PBE gives the TaNbCP(11-20) surface [P-6m2] (4.0 Å thick film) (remark: doubtful: the cells may differ in a second way, such as a distortion that only some of them made, so their differences needn't come from the stated change) an average nearest-neighbour interatomic distance of 2.225 angstrom and a shortest nearest-neighbor distance of 2.040 angstrom.
PBEsol predicts that the Si5C(100) surface [Imm2] (3.5 Å thick film) has an average nearest-neighbour interatomic distance of 1.961 angstrom, a slab thickness between the outermost nuclei of 2.693 angstrom and a shortest nearest-neighbor distance of 1.794 angstrom.
PBEsol gives the Hf4CN(010) surface [Cmmm] (3.8 Å thick film) an average nearest-neighbour interatomic distance of 2.198 angstrom, a slab thickness between the outermost nuclei of 2.899 angstrom and a shortest nearest-neighbor distance of 2.186 angstrom.
PBEsol predicts that the (100) surface of Fe2InSb [P21] (5.0 Å film) has an average nearest-neighbour interatomic distance of 2.470 angstrom, a slab thickness between the outermost nuclei of 4.411 angstrom and a shortest nearest-neighbor distance of 2.317 angstrom.
PBE predicts that the Y4CdAs4S(11-20) surface [R3m] (9.0 Å thick film) has an average nearest-neighbour interatomic distance of 2.682 angstrom, a slab thickness between the outermost nuclei of 7.209 angstrom and a shortest nearest-neighbor distance of 2.533 angstrom.
PBEsol gives the (001) surface of IrO2 [P42/mnm] (4.7 Å film) an average nearest-neighbour interatomic distance of 1.905 angstrom, a slab thickness between the outermost nuclei of 3.098 angstrom and a shortest nearest-neighbor distance of 1.880 angstrom.
PBE gives the Ta2NbCN2(010) surface [Amm2] (4.6 Å thick film) an average nearest-neighbour interatomic distance of 2.007 angstrom, a slab thickness between the outermost nuclei of 3.727 angstrom and a shortest nearest-neighbor distance of 1.967 angstrom.
r2SCAN predicts that the (11-20) surface of Hg2SSe [P3m1] (4.2 Å film) has an average nearest-neighbour interatomic distance of 2.488 angstrom, a slab thickness between the outermost nuclei of 2.712 angstrom and a shortest nearest-neighbor distance of 2.424 angstrom.
PBEsol predicts that a sheet of Al3BP4 has an average nearest-neighbour interatomic distance of 2.059 angstrom, a thickness between the outermost atoms of 0.000 angstrom, a lattice constant a of 7.495 angstrom, an average distance from B to its 3 nearest neighbors of 1.923 angstrom and an average distance from Al to its 3 nearest neighbors of 2.252 angstrom.
PBE predicts that the CoFe(11-20) surface [R-3m] (8.9 Å thick film) has an average nearest-neighbour interatomic distance of 2.441 angstrom, a slab thickness between the outermost nuclei of 7.673 angstrom and a shortest nearest-neighbor distance of 2.365 angstrom.
r²SCAN+rVV10 gives a sheet of tungstenite (WS2) [P6_3/mmc] (number of layers: 1) an average nearest-neighbour interatomic distance of 2.408 angstrom, a thickness between the outermost atoms of 3.127 angstrom and a lattice constant a of 3.173 angstrom.
PBE predicts that the TaAl(010) surface [Cmmm] (19.0 Å thick film) has an average nearest-neighbour interatomic distance of 2.805 angstrom, a slab thickness between the outermost nuclei of 16.83 angstrom and a shortest nearest-neighbor distance of 2.747 angstrom.